| Formula | Space group | Case | Functional | Remark | Result |
|---|---|---|---|---|---|
| rhombohedral BiMgO₃ (112̄0) surface | No. 148 | slab thickness = 8.4 Å | HISS+SOC | - | valence band maximum below the vacuum level 7.03 eV |
| tetragonal ZnTi (101) surface | No. 123 | slab thickness = 13.5 Å | LDA (VWN) | doubtful: it includes the strain energy of another functional's geometry | specific surface energy 2.06 J m⁻² |
| tetragonal Ga₆CoLa | No. 123 | Al replacing Ga (next to 2 Co and 3 Ga), 1 in every 24 substituted | DFT (PBEsol) | - | density of states within about 0.4 eV of the Fermi energy 0.406 states/eV per atom |
| tetragonal ZnRuTi₂ | No. 123 | Ni replacing Zn, 1 in every 8 substituted | OFR2 | doubtful: it includes the strain energy of another functional's geometry | substitution energy E_sub -0.03 eV |
| Sc2Au3In | P-3m1 | neutral In-on-Sc antisite (next to 8 Au, 3 In and 3 Sc), 36-atom cell | r²SCAN+SOC | - | density of states within about 0.4 eV of the Fermi energy 0.441 states/eV per atom |
| orthorhombic InPt₃Rh (001) surface | No. 63 | slab thickness = 3.9 Å | rev-vdW-DF2 | - | electron work function 5.30 eV |
| cubic Zn₂AgSc (110) surface | No. 225 | slab thickness = 13.5 Å | r²SCAN+SOC | - | electron work function 3.98 eV |
| Ag2Zn3Ga2 | C2/m | (001) surface, 13.0 Å film | DFT (r2SCAN) | - | specific surface energy 0.65 J m⁻² |
| Sr2PbO4-type dicadmium stannate | - | Pt replacing Cd, 1 in every 8 substituted | DFT (r2SCAN) | - | cell length a 5.594 angstrom; b-axis length 9.921 angstrom; unit cell dimension c 3.216 angstrom; avg. dopant–NN distance (6 neighbors) 2.345 angstrom; relative change in mean atomic volume 0.473 % |
| tetragonal Pd₃Co | No. 123 | - | EAM (force field) | - | volume per atom 14.0 Å³/atom |
| CaHSBr | P63mc | - | r²SCAN-L | - | theoretical largest energy gap near the Fermi level 4.535 eV; theoretical gap between the highest occupied and lowest unoccupied levels 4.535 eV |
| cubic GaAl₃Hg₄Co₄Rh₄ | No. 215 | - | MACE-MPA-0 (machine-learned potential) | - | heat of formation -0.07 eV/atom |
| YCoAl2 | - | (001) film, about 14 Å thick, with Ge for the outermost Al | hybrid DFT (HSE06) | - | density of states within about 0.2 eV of the Fermi energy 0.448 states/eV per atom |
| orthorhombic SnZr₆GeSi₂ | No. 38 | - | DFT-LDA | - | density of states within about 0.4 eV of the Fermi energy 0.751 states/eV per atom |
| MoNiSi | Pnma | (100) surface, 8.9 Å film | PET-OMat-S (machine-learned potential) | - | specific surface energy 2.91 J m⁻² |
| trigonal Ag₃Pd₂Mg₄ | No. 164 | Cd replacing Mg (next to 7 Ag, 4 Mg and 3 Pd), 1 in every 16 substituted | SCAN+rVV10 | doubtful: it includes the strain energy of another functional's geometry | substitution energy E_sub 0.46 eV |